When an O atom (bonded to 3 In and 1 Zn; 3.47 Å from the defect) at an O vacancy (charge +2; the missing O was bonded to 2 In and 1 Zn; nearest metals Zn at 1.5 Å, In at 2.1 Å, Zn at 2.7 Å, In at 2.9 Å and Zn at 3.1 Å) in non-crystalline In-Zn oxide of metal composition In:Zn = 2:1 is calculated with r2SCAN meta-GGA (remark: such values missed their lab check; a learned potential made the glass; the sign means little, as η is near 1), the nuclear quadrupole coupling constant C_Q of ¹⁷O is 2.51 MHz and the EFG asymmetry parameter η is 0.94.

We ran r2SCAN ΔSCF on r2SCAN+rVV10 geometries on a Cl atom (in ClH2OSi; bonded to Si; accepting an H bond from O) of the adsorbed product of the step O-SiHCl2* + H2O → O-SiHCl(OH)* + HCl (earlier: SiHCl3 binds at O-H and loses Cl as HCl) on InGaZnO<sub>4</sub> (amorphous, 6.9 surface OH per nm²) (θ = 0.86 nm⁻²) (remark: not checked against measurements; one small patch, and a learned potential made the glass; the surface is metastable, as it has a lower form; the product may have lower forms) and found that its Cl 2p3/2 XPS chemical shift referenced to the Cl atom bonded to Si in the free SiHCl<sub>3</sub> molecule is -2.18 eV, its Cl 2p3/2 BE shift, initial-state part (reference: Cl bonded to Si in gas-phase SiHCl<sub>3</sub>) is -0.83 eV and its core-hole screening part of the Cl 2p3/2 CLS relative to Cl bonded to Si in an isolated SiHCl<sub>3</sub> molecule is -1.35 eV.

We ran PBEsol ΔSCF on r2SCAN+rVV10 geometries on a C atom (bonded to H and 2 C) of intact adsorbed hexafluoroacetylacetone (enol) on bare GaAs(110) (coverage 0.74 per nm²) (remark: its lab check passed, but had no case like this) and found that its C 1s binding energy (referenced to the vacuum level of the adsorbate-free surface, calibrated to one measured line) is 289.03 eV.

When Zr<sub>Al</sub>-Ti<sub>Al</sub> in AlN (charge -1, spin 1/2, about Cs symmetry, nucleus: Al with 4 N at 1.80 to 1.91 Å, 3.19 Å from the atom with the most spin, mean of 2 alike) is calculated with PBEsol on HSE06 geometries (remark: the ground state is unsure), the quadrupole coupling constant C<sub>Q</sub>(²⁷Al) is -4.49 MHz and the N↑ − N↓ in the atom's Voronoi cell is 0.008 electrons.

When wurtzite AlN co-doped with Zn (25% of cation sites) and Mo (8.33% of cation sites) (zero pressure, single Al<sub>32</sub>Zn<sub>12</sub>Mo<sub>4</sub>N<sub>48</sub> SQS realization, uniform (no nucleation or domain walls) switching through the layered hexagonal structure) is calculated with HSE06 on r2SCAN+rVV10 geometries (remark: not checked against measurements; an electronic state is unsure; a structure has almost no gap, so the k-mesh may be too coarse; a structure wasn't relaxed in its final electronic state), the ferroelectric switching barrier is 208.4 meV per formula unit.

When an Al atom (in C2H6Al; bonded to 2 C, and to 2 Cl of the surface) of reacted AlMe3 (split into C2H6AlCl (with Cl from the slab, on Cl) and CH3 (on Si)) on dimerized (100) surface of Si<sub>0.5</sub>Ge<sub>0.5</sub> with (2×1) periodicity and one chlorine atom adsorbed on each dimer atom (θ = 0.82 nm⁻²) is calculated with r2SCAN ΔSCF on r2SCAN+rVV10 geometries (remark: its lab check passed, but had no case like this; one random arrangement of the alloy; its calibration, in a metal, may not carry over; other products may be lower), the Al 2p3/2 binding energy (referenced to the vacuum level of the adsorbate-free surface, calibrated to one measured line) is 78.94 eV.

We ran LAK on r2SCAN geometries on an O atom (bonded to 2 Ga and 2 Zn; 3.74 Å from the defect) at interstitial H (charge -1; as a hydroxyl; nearest metals Ga at 2.3 Å, Zn at 2.4 Å, In at 3.0 Å, Ga at 3.1 Å and In at 3.1 Å) in amorphous In-Ga-Zn oxide (In:Ga:Zn = 1:1:2) (remark: such values missed their lab check; a learned potential made the glass; it may ionize in a larger cell; metals trap two of the electrons, and in HSE06 such forms are almost never as stable as charge +1) and found that its nuclear quadrupole coupling constant C_Q of ¹⁷O is 2.94 MHz.

When Ca-substituted GaAs (F-43m, 3.12% Ca occupancy on the Ga site, 6.9×10²⁰ cm⁻³) (non-SOC calculation, ordered array of neutral impurities, host at its undoped r2SCAN lattice constants) is calculated with r2SCAN meta-GGA (remark: not checked against measurements), the Fermi level position below the valence band maximum of the undoped host at the same hole concentration with a jellium background is 0.224 eV.

We ran DD-r2SCAN on Ca on Ga's site next to Sn on Ga's site in wurtzite GaN [P63mc] (in its lowest form at each charge) (remark: not checked against measurements) and found that its lowest principal value of the defect elastic dipole, q = +1, Fermi energy at the valence-band maximum (expansion positive) is 17.2 eV, its middle principal elastic dipole moment at charge +1, Fermi level at VBM (sign convention: positive expands the crystal) is 25.5 eV and its maximum principal elastic dipole, charge +1, E<sub>F</sub> − E<sub>VBM</sub> = 0 (positive for expansion) is 26.0 eV.

We ran DD-PBE0 on HSE06 geometries on Mg<sub>Ga</sub>-In<sub>Ga</sub> in β-Ga<sub>2</sub>O<sub>3</sub> (q = 0, S = 1/2, 6-fold and 6-fold coordinated Ga sites with mean O–Ga distances of 2.00 and 2.00 Å, approximate C1 symmetry) and found that its total spin-up minus spin-down population of the Ga atoms is -0.01 electrons, its total spin-up minus spin-down population of the In atoms is 0.00 electrons, its total spin-up minus spin-down population of the Mg atoms is 0.00 electrons and its total spin-up minus spin-down population of the O atoms is 1.02 electrons.

We ran DD-PBE0 on HSE06 geometries on Ti<sub>Hf</sub>-F<sub>O</sub> in ordered Hf<sub>0.5</sub>Zr<sub>0.5</sub>O<sub>2</sub> [Pc, no. 7] (polar orthorhombic phase, Hf and Zr in alternate (001) planes, charge +2, spin 1/2, on the O site with 1 Hf and 2 Zr at a mean 2.11 Å, about C1 symmetry, nucleus: Ti with 6 O at 1.88 to 2.11 Å and 1 F at 2.44 Å, part of the defect, 2.1 Å from the atom with the most spin) (remark: transition-metal guests' couplings missed their lab check; much of the isotropic part may be the PAW potential's error; the orbital term is left out, and may be large) and found that its ⁴⁷Ti isotropic hyperfine coupling constant is 4.35 MHz.

When Sr on Hf's site next to a vacancy of O in monoclinic HfO2 [P21/c] (charge -1, spin 1/2, on the O site with 3 Hf at a mean 2.08 Å, about C1 symmetry, nucleus: O with 4 Hf at 2.17 to 2.28 Å, 2.18 Å from the atom with the most spin) is calculated with r2SCAN on HSE06 geometries (remark: in a test radical the isotropic part was over 25% off the all-electron value), the isotropic part of the ¹⁷O hyperfine tensor is -26.9 MHz and the electron–nuclear dipolar coupling constant T for ¹⁷O (A∥ = A<sub>iso</sub> + 2T) is -6.07 MHz.